{"formula": "Na3Pr2SmSe6", "sg": "C2/m", "xc": "hybrid DFT (HSE06)", "remark": "4f levels left out", "calculated Eg (direct) [eV]": 2.90}
{"formula": "CaO6RuSr2", "sg": "No. 14", "xc": "hybrid DFT (HSE06)", "calculated Eg (direct) [eV]": 1.25}
{"formula": "MgCo4(P2O7)4", "sg": "P1", "xc": "hybrid DFT (HSE06)", "calculated Eg (direct) [eV]": 0.97}
{"formula": "CdLa2O6Pd", "sg": "No. 14", "xc": "hybrid DFT (HSE06)", "calculated Eg (direct) [eV]": 2.95, "calculated band-gap energy (incl. SOC) [eV]": 2.91}